a-SiO2 (4.1 OH/nm²), reaction O-H* + SiI4 → O-SiI3* + HI (first ligand exchange), periodic cell with a 1.45 nm² cross section; transition-state theory on rev-vdW-DF2//r2SCAN+rVV10 (remark: r2SCAN+rVV10 missed its lab check on barriers; one patch of a glass that a learned potential made); lg(k/s⁻¹) for passage over the barrier from the adsorbed state at 300 °C: 1.8; lg(k/s⁻¹) for passage over the barrier from the adsorbed state at 400 °C: 3.3